First-principles data

Compound	Space group	Functional	Average volume per atom [Å³ per atom]
MoWV₂Ta₂	P4mm	DFT-HSE06	15.5